Calculated properties

| compound | symmetry | case | functional | result |
|---|---|---|---|---|
| HfTaTeSSe2 | Pm | - | LDA | density of states within about 0.4 eV of the Fermi level 0.456 states/eV per atom |
| In₃Al₃P₅Sb | P3m1 | -3% biaxial strain in the (10-10) plane | PBEsol | density of states within about 0.4 eV of the Fermi level 0.088 states/eV per atom; energy relative to the unstrained cell 16.43 meV/atom; mean in-plane stress, positive in tension -3.816 GPa |